With DFT (r2SCAN), we obtain for monoclinic Zn5S2SeTe2 [Cm, no. 8] (-1% biaxial strain parallel to (001)) a calculated band gap of 1.53 eV.
Calculations on Co2IrSi3 [P4/mmm] with hybrid DFT (HSE06) yield a formation energy of -0.23 eV per atom.
With DFT-PBEsol, we obtain for tetragonal CuTiGe [P4/nmm, no. 129] an electron-phonon resistivity at 300 K of 14.2 uOhm cm.
Calculations on tetragonal AlGa2P2Sb [I-4m2, no. 119] (at p = 3 GPa) with DFT (r2SCAN) (remark: without LO-TO splitting) yield a highest Γ-point phonon frequency of 436 cm-1.
With SevenNet-0 (machine-learned potential), we obtain for tetragonal MnCu2SiSe4 [I-42m, no. 121] (remark: without LO-TO splitting) a highest Γ-point phonon frequency of 360 cm-1.
Calculations on tetragonal In4AsPSb2 [I-4, no. 82] with optB88-vdW yield a formation energy of -0.16 eV per atom.
Calculations on trigonal Sn3S4Te2 [P3m1, no. 156] with DFT (LDA) yield a volume of 24.3 A^3/atom.
Calculations on tetragonal PbCs2Cl2At2 [I4/mmm, no. 139] (at p = 1.5 GPa) with DFT (r2SCAN) yield a lowest optical-branch frequency at the BZ center (negative for an imaginary mode) of 23.19 cm-1, an orientationally averaged electronic relative permittivity εr,∞ of 3.943 and a n∞ (orientational average) of 1.986.
Calculations on Sr2Pd3O5 [Cmmm] with r²SCAN+rVV10 yield a volume of 14.0 A^3/atom.
With TASK, we obtain for rhombohedral Hg3CdMgTe5 [R3m, no. 160] a calculated band gap of 0.46 eV.
With PET-OMat-S (machine-learned potential), we obtain for tetragonal HgCs2S2 [I4/mmm, no. 139] (remark: without LO-TO splitting) a highest Γ-point phonon frequency of 358 cm-1.
Calculations on orthorhombic Cu2SiS2Te [Imm2, no. 44] (at p = 12 GPa) with r²SCANh yield a calculated band gap of 1.50 eV.
With DFT (r2SCAN), we obtain for orthorhombic Al2SrSe4 [Cccm, no. 66] (remark: without LO-TO splitting) a highest Γ-point phonon frequency of 436 cm-1.
Calculations on cubic Al3Ca [Fm-3m, no. 225] (cell parameters taken from CaMg3) with DFT (LDA) (remark: doubtful) yield a N(E) within ~0.2 eV of EF of 0.667 states/eV per atom and an average vF of 7.725 10⁵ m/s.
With hybrid DFT (HSE06), we obtain for tetragonal CuScY [I4mm, no. 107] (cell parameters taken from YScAg) a N(E) within ~0.2 eV of EF of 0.599 states/eV per atom, a spin polarization near EF of -7.10 % and a maximum spin magnetic moment on a single atom of 0.070 μB.
With WC, we obtain for KTlS [P3m1] a direction-averaged hole mass mh (harmonic mean) of 1.099 m₀.
Calculations on TiCu2Ni2 [I4/mmm] with DFT-PBEsol (remark: doubtful: the cell is unstable against strain in DFT) yield a C11 of 152.1 GPa, a C12 of 217.1 GPa, a C13 of 149.1 GPa, a C33 of 284.0 GPa and a C44 of 95.86 GPa.
With DFT-PBEsol, we obtain for hexagonal Li6AsSb [P-6m2, no. 187] a lowest optical-branch frequency at the BZ center (negative for an imaginary mode) of 68.71 cm-1, an orientationally averaged electronic relative permittivity εr,∞ of 8.044 and a n∞ (orientational average) of 2.836.
Calculations on tetragonal VGaO4 [I-4, no. 82] with GAM (remark: doubtful) yield a direction-averaged hole mass mh (harmonic mean) of 4.816 m₀.
With DFT-PBEsol, we obtain for Y2PdZnAl4 [Amm2] a N(E) within ~0.2 eV of EF of 0.350 states/eV per atom, a Voigt–Reuss–Hill shear modulus of 58.29 GPa, a Young's modulus (Voigt–Reuss–Hill average) of 145.1 GPa, a νH of 0.245, a longitudinal acoustic velocity (polycrystalline average) of 5.786 km s⁻¹ and a transverse wave speed cT in a polycrystalline solid of 3.364 km s⁻¹.
With DFT-PBEsol, we obtain for monoclinic Co10SiGe [C2/m, no. 12] (remark: doubtful: it relaxed to a cell whose proportions differ from the given one's by over 8%) a K0 of 224 GPa.
Calculations on monoclinic SnPb5Te6 [C2/m, no. 12] with GFN1-xTB (tight binding) (remark: without LO-TO splitting) yield a highest Γ-point phonon frequency of 171 cm-1.
With DFT (LDA), we obtain for trigonal Mo2Si [P-3m1, no. 164] a formation energy of -0.08 eV per atom.
Calculations on cubic Al6CuAg [Fm-3m, no. 225] with PET-OMAD-S (machine-learned potential) yield a volume of 15.4 A^3/atom.
Calculations on cubic Rh4YCa [F-43m, no. 216] with PET-OMAD-S (machine-learned potential) yield a formation energy of -0.57 eV per atom.
With hybrid DFT (HSE06), we obtain for orthorhombic Ag5Ir [Cmmm, no. 65] a formation energy of 0.30 eV per atom.
Calculations on cubic La2MgCa [Fm-3m, no. 225] with r²SCAN+SOC yield a N(E) within ~0.2 eV of EF of 0.877 states/eV per atom and an average vF of 3.888 10⁵ m/s.
Calculations on tetragonal NaClF [I4/mmm, no. 139] with TPSS yield a formation energy of -1.74 eV per atom.
Calculations on tetragonal PbTlI3 [I4/mcm, no. 140] with DFT-PBEsol yield an electron effective mass m* of 0.16 m₀.
With LDA (VWN), we obtain for tetragonal RuTi3 [P4/mmm, no. 123] a N(E) within ~0.2 eV of EF of 1.289 states/eV per atom and an average vF of 2.801 10⁵ m/s.
Calculations on SrCaS2 [P4/mmm] (-1.5% biaxial strain in the (001) plane) with PET-MAD-S 1.6 (machine-learned potential) yield a volume of 24.9 A^3/atom.
With DFT (r2SCAN), we obtain for C49 ZrSi2 (-3% biaxial strain parallel to (001)) a N(E) within ~0.2 eV of EF of 0.182 states/eV per atom, an elastic strain energy of 25.43 meV/atom and a mean biaxial stress (tension positive) of -8.528 GPa.